Computed values

formula, space group, system, method, remark, result
2H-CuScO2, P63/mmc, Zr on Sc's site, DD-RSH-CAM, -, transition level above valence band (+1/-1) 3.46 eV; transition level below conduction band (+1/-1) 1.22 eV
rock-salt titanium carbide, -, He_i migration, DFT (r2SCAN), -, migration barrier (in all three dimensions) 0.44 eV
IrS2, Pnma, "F on S's site, site 4c at 0.49 0.25 0.72, in the growth that favours it most", r²SCAN with HSE06 band edges, -, formation energy with Fermi level at valence band top (charge +1) -0.03 eV; formation energy with Fermi level at valence band top (charge 0) 0.76 eV; formation energy with Fermi level at valence band top (charge -1) 1.68 eV
magnesium orthotellurate, R-3, "Te-site Sb, Wyckoff position 3a (0, 0, 0)", hybrid DFT (HSE06), further charges may be stable, transition level above valence band (+1/0) 0.35 eV; transition level below conduction band (+1/0) 4.75 eV; transition level above valence band (0/-1) 0.80 eV; transition level below conduction band (0/-1) 4.30 eV